First-principles data

dissociative ionization of gaseous AsH(OH) into As(OH) + H⁺ + 2 e⁻ by electron impact / B2GP-PLYP-D3(BJ)//ωB97X-D3(BJ) (remark: not checked against measurements) / 0 K thermochemical limit for the reaction: 16.31 eV
the gas-phase dissociative electron attachment e⁻ + Mn(CO)2 → Mn(CO)⁻ + CO / B2GP-PLYP-D3(BJ)//ωB97X-D3(BJ) (remark: not checked against measurements; spin-contaminated) / 0 K thermochemical limit for the reaction: 0.51 eV
gas-phase dissociative ionization e⁻ + ZrCl(OMe) → Zr(OMe) + Cl⁺ + 2 e⁻ / PBE0-D3(BJ)//ωB97X-D3(BJ) (remark: not checked against measurements; a ground state's spin is unsure) / 0 K thermochemical limit for the reaction: 18.29 eV
the gas-phase dissociative electron attachment e⁻ + TiCl4(OH2) → TiCl3(OH2) + Cl⁻ / ωB97M-V//ωB97X-D3(BJ) (remark: not checked against measurements) / 0 K thermochemical limit for the reaction: -0.59 eV